{"formula": "PdSrF₆", "sg": "R-3m, rhombohedral", "xc": "PET-MAD-S 1.6 (machine-learned potential)", "bulk elastic modulus [GPa]": 64}
{"formula": "MnCrSb₂O₈", "sg": "Cmmm, orthorhombic", "case": "+2.25% shear deformation between [010] and [100]", "xc": "r2SCAN", "mean nearest-neighbour distance [Å]": 1.974, "shortest Sb–neighbor distance in the first coordination shell [Å]": 1.973, "d_max from Sb to its first coordination shell [Å]": 2.016}
{"formula": "C₂H₄N₂Se₂", "sg": "P2₁/c, monoclinic", "case": "0.5 GPa", "xc": "rVV10", "remark": "doubtful", "hole effective mass (harmonic mean over directions) [m0]": 1.216}
{"formula": "KNCO", "sg": "R3m, rhombohedral", "xc": "vdW-DF2", "calculated minimum direct energy gap [eV]": 4.164}
{"formula": "Ni₂Ba₃O₆", "sg": "I4/mmm, tetragonal", "case": "(100)-plane biaxial strain: -2.4%", "xc": "PBEsol", "remark": "doubtful", "half-trace of the in-plane stress tensor (compression negative) [GPa]": -3.313}
{"formula": "BiSc₂NaO₆", "sg": "R3, rhombohedral", "xc": "SevenNet-0 (machine-learned potential)", "lowest zone-centre optic mode frequency (negative when imaginary) [cm^-1]": 129.3}
{"formula": "ordered PbGe₀.₇₅Sn₀.₂₅", "sg": "Cmm2, orthorhombic", "case": "(100)-plane biaxial strain: +1%", "xc": "optPBE-vdW", "density of states N(E) averaged over approximately EF ± 0.2 eV [states/eV per atom]": 0.294}
{"formula": "SnHg₂SiP₄", "sg": "I-4, tetragonal", "xc": "PET-OMAD-S+D3(BJ) (machine-learned potential)", "shear modulus (VRH average) [GPa]": 31.70, "Young's modulus E in the Hill approximation [GPa]": 84.03, "C11 [GPa]": 109.1, "C12 [GPa]": 66.45, "C13 [GPa]": 67.03, "C33 [GPa]": 103.0}